Simulation summary

According to scalar-relativistic r2SCAN, the isolated neutral Co–Ge diatomic system (lowest state found, referenced to the free atoms) (remark: not checked against measurements) has an interaction energy (0.25 Å apart) of 9007.9 eV, an interaction energy (0.3 Å apart) of 5869.8 eV, an interaction energy (0.35 Å apart) of 4010.1 eV, an interaction energy (0.4 Å apart) of 2697.2 eV, an interaction energy (0.45 Å apart) of 1865.8 eV and an interaction energy (0.5 Å apart) of 1332.9 eV.

According to r2SCAN+rVV10, the ligand transfer F* + SiCl3(CH3) → Cl* + SiFCl2(CH3), which hands Cl to a top Si atom (originally bonded to 3 O and 1 F) on crystalline SiO2 in the α-cristobalite form, (101) face, with 4.9 F atoms/nm² (1.63 nm² supercell) (remark: this method missed its lab check on barriers) has an activation barrier (from the adsorbed state) of 2.07 eV, a transition-state energy (relative to the separated reactants) of 1.68 eV, a reverse barrier (from the adsorbed products) of 1.96 eV and an overall barrier (largest rise from any state to a later one, desorption included) of 2.07 eV.

According to DFT-PBEsol, ScPtP (Pnma) (r²SCAN geometry, b < a < c setting) has a product ρλ of resistivity and mean free path (constant mean free path, along a) of 173 ×10⁻¹⁶ Ω m², a product ρλ of resistivity and mean free path (constant mean free path, along b) of 123 ×10⁻¹⁶ Ω m², a product ρλ of resistivity and mean free path (constant mean free path, along c) of 156 ×10⁻¹⁶ Ω m² and a product ρλ of resistivity and mean free path (constant mean free path, from the conductivity's mean over directions) of 148 ×10⁻¹⁶ Ω m².

According to DFT (r2SCAN), GaN (P63mc) (wurtzite structure, in tension along [2-1-13], other stresses relaxed) has a volume change (at 15% tensile strain) of 7.2 %, a volume change (at 17.5% tensile strain) of 8.4 %, a volume change (at 20% tensile strain) of 9.6 %, a volume change (at 21.2% tensile strain) of 10.4 % and a volume change (at 22.5% tensile strain) of 15.3 %.